First-principles data

Formula; Symmetry; Method; Result
InCu₆O₈Cl; Fm-3m; DFT-r2SCAN; "mean net atomic charge of Cu from Bader analysis 1.21 e; mean net atomic charge of In from Bader analysis 2.01 e; mean net atomic charge of Cl from Bader analysis -0.77 e; mean net atomic charge of O from Bader analysis -1.07 e"
NiCoY₂Ge₄; Amm2; DFT-r2SCAN; "mean net atomic charge of Y from Bader analysis 1.71 e; mean net atomic charge of Co from Bader analysis -0.57 e; mean net atomic charge of Ni from Bader analysis -0.59 e; mean net atomic charge of Ge from Bader analysis -0.56 e"
ordered Hf₀.₅Ti₀.₅Al₃; P4/mmm; DFT-r2SCAN; "mean net atomic charge of Hf from Bader analysis 0.65 e; mean net atomic charge of Ti from Bader analysis 0.87 e; mean net atomic charge of Al from Bader analysis -0.25 e"
Be₁₂Fe; I4/mmm; DFT-r2SCAN; "mean net atomic charge of Fe from Bader analysis -0.16 e; mean net atomic charge of Be from Bader analysis 1.16 e"
Pd₆Ca₅Ge₆; Im-3m; DFT-r2SCAN; "mean net atomic charge of Ca from Bader analysis 1.41 e; mean net atomic charge of Pd from Bader analysis -0.69 e; mean net atomic charge of Ge from Bader analysis -0.48 e"
RhPtBaO₆; P312; DFT-r2SCAN; "mean net atomic charge of Ba from Bader analysis 1.71 e; mean net atomic charge of Pt from Bader analysis 1.81 e; mean net atomic charge of Rh from Bader analysis 1.84 e; mean net atomic charge of O from Bader analysis -0.89 e"
Ir₂RuSc₈; C2/m; DFT-r2SCAN; "mean net atomic charge of Sc from Bader analysis 1.34 e; mean net atomic charge of Ru from Bader analysis -3.69 e; mean net atomic charge of Ir from Bader analysis -3.51 e"
InCuPtY; F-43m; DFT-r2SCAN; "mean net atomic charge of Y from Bader analysis 1.70 e; mean net atomic charge of Pt from Bader analysis -1.57 e; mean net atomic charge of Cu from Bader analysis -0.41 e; mean net atomic charge of In from Bader analysis 0.27 e"
Cu₁₄RhMn; Amm2; DFT-r2SCAN; "mean net atomic charge of Mn from Bader analysis 0.73 e; mean net atomic charge of Rh from Bader analysis -0.59 e; mean net atomic charge of Cu from Bader analysis -0.01 e"
Sc₂Se₂S; Immm; DFT-r2SCAN; "mean net atomic charge of Sc from Bader analysis 1.83 e; mean net atomic charge of Se from Bader analysis -1.18 e; mean net atomic charge of S from Bader analysis -1.30 e"
WVZr; Imma; DFT-r2SCAN; "mean net atomic charge of Zr from Bader analysis 1.31 e; mean net atomic charge of V from Bader analysis 0.17 e; mean net atomic charge of W from Bader analysis -1.48 e"
ordered Mg₀.₇₅Zn₀.₂₅O; P4/mmm; DFT-r2SCAN; "mean net atomic charge of Mg from Bader analysis 1.75 e; mean net atomic charge of Zn from Bader analysis 1.31 e; mean net atomic charge of O from Bader analysis -1.64 e"
ScCaSb; I4/mmm; r2SCAN+rVV10; "mean net atomic charge of Ca from Bader analysis 1.36 e; mean net atomic charge of Sc from Bader analysis 0.80 e; mean net atomic charge of Sb from Bader analysis -2.16 e"
Mn₂NbTi₆; C2/m; DFT-r2SCAN; "mean net atomic charge of Ti from Bader analysis 0.58 e; mean net atomic charge of Nb from Bader analysis -0.11 e; mean net atomic charge of Mn from Bader analysis -1.67 e"
Bi₂AuAgSr₂; P-6m2; r2SCAN+rVV10; "mean net atomic charge of Sr from Bader analysis 1.44 e; mean net atomic charge of Ag from Bader analysis -0.42 e; mean net atomic charge of Au from Bader analysis -0.88 e; mean net atomic charge of Bi from Bader analysis -0.79 e"
YLaS₃; P2₁/m; DFT-r2SCAN; "mean net atomic charge of La from Bader analysis 1.94 e; mean net atomic charge of Y from Bader analysis 2.03 e; mean net atomic charge of S from Bader analysis -1.32 e"
TaMn4Al; F-43m; DFT-r2SCAN; "mean net atomic charge of Ta from Bader analysis 0.69 e; mean net atomic charge of Mn from Bader analysis -0.42 e; mean net atomic charge of Al from Bader analysis 0.98 e"
Zn₂Zr₄S; C2/m; DFT-r2SCAN; "mean net atomic charge of Zr from Bader analysis 1.19 e; mean net atomic charge of Zn from Bader analysis -1.47 e; mean net atomic charge of S from Bader analysis -1.84 e"
AlPdEr; P-62m; DFT-r2SCAN; "mean net atomic charge of Er from Bader analysis 1.57 e; mean net atomic charge of Pd from Bader analysis -2.33 e; mean net atomic charge of Al from Bader analysis 0.76 e"
ScZrGe; I4/mmm; DFT-r2SCAN; "mean net atomic charge of Sc from Bader analysis 1.14 e; mean net atomic charge of Zr from Bader analysis 1.02 e; mean net atomic charge of Ge from Bader analysis -2.16 e"
TaHf₃N; Pmn2₁; DFT-r2SCAN; "mean net atomic charge of Hf from Bader analysis 0.99 e; mean net atomic charge of Ta from Bader analysis -1.03 e; mean net atomic charge of N from Bader analysis -1.95 e"
Ag₅IrMg₆; Immm; DFT-r2SCAN; "mean net atomic charge of Mg from Bader analysis 1.57 e; mean net atomic charge of Ir from Bader analysis -2.81 e; mean net atomic charge of Ag from Bader analysis -1.32 e"
NbKB₂O₆; Pmn2₁; DFT-r2SCAN; "mean net atomic charge of K from Bader analysis 0.91 e; mean net atomic charge of Nb from Bader analysis 2.93 e; mean net atomic charge of B from Bader analysis 2.43 e; mean net atomic charge of O from Bader analysis -1.45 e"
GaVFe₂; P4/mmm; DFT-r2SCAN; "mean net atomic charge of Fe from Bader analysis -0.43 e; mean net atomic charge of V from Bader analysis 0.93 e; mean net atomic charge of Ga from Bader analysis -0.06 e"